Computed values

formula	space group	system	method	result
Cu$_3$NiCo	Cm, No. 8	strained +5.4% in shear between [001] and [010]	MACE-MPA-0 (machine-learned potential)	strain energy per atom 9.969 meV atom⁻¹; σ$_{shear}$ 5.077 GPa
ordered Ba$_{0.5}$Ca$_{0.5}$TiO$_3$	Pmm2, #25	(100) in-plane biaxial strain of +1.2%	r2SCAN meta-GGA	strain energy per atom 2.071 meV atom⁻¹; mean in-plane stress σ$_∥$ (positive = tensile) 2.213 GPa